{"formula": "an extra Ag atom in amorphous Zn2SiO4", "case": "charge -1, mean over cells' lowest sites", "xc": "r²SCAN", "remark": "a learned potential made the glass", "Ag Bader charge [e]": 0.16, "total magnetisation [μ_B]": 0.0}
{"formula": "ZrB2", "sg": "P6/mmm, No. 191", "case": "Ag_B defect", "xc": "r²SCAN", "net Bader charge of silver [e]": -1.08, "local magnetic moment on Ag [μ_B]": 0, "defect relaxation volume [Å^3]": 16.5, "minimum Ag-B distance [Å]": 2.07, "minimum Ag-Zr distance [Å]": 2.65}
{"formula": "extra Ag atom in H-free amorphous silicon oxycarbide with 9% C", "case": "charge 0, mean over cells' lowest sites", "xc": "r²SCAN", "remark": "the glass is a bond-switching model", "Ag Bader charge [e]": 0.28, "total magnetisation [μ_B]": 1}
{"formula": "V2N", "sg": "P-31m", "case": "Ag on N's site, the lowest of the inequivalent sites", "xc": "r²SCAN", "net Bader charge of silver [e]": -1.18, "local magnetic moment on Ag [μ_B]": 0, "defect relaxation volume [Å^3]": 15.3, "minimum Ag-V distance [Å]": 2.27}
{"formula": "NiSi2", "sg": "Fm-3m, No. 225", "case": "vacancy-mediated migration of Ag, starting from Ag on Ni's site and a vacancy of Ni, whose lowest pair has Ag moved to Si's site", "xc": "r²SCAN", "net Bader charge of the Ag atom in the transition state [e]": -0.23, "m_Ag at the TS [μ_B]": 0, "saddle-point relaxation volume [Å^3]": 14.7, "shortest Ag-Si interatomic distance at the saddle point [Å]": 2.43, "shortest Ag-Ni interatomic distance at the saddle point [Å]": 2.44}
{"formula": "IrAl", "sg": "Pm-3m, No. 221", "case": "vacancy-mediated migration of Ag, on Ir's site, paired with a vacancy of Ir", "xc": "r²SCAN", "Bader charge on Ag in the most stable configuration [e]": -0.90, "magnetic moment of the silver atom in the minimum-energy configuration [μ_B]": 0, "ΔV_rel (ground state) [Å^3]": -1.2, "shortest Ag–Al interatomic distance in the most stable configuration [Å]": 2.61, "shortest Ag–Ir interatomic distance in the most stable configuration [Å]": 2.99}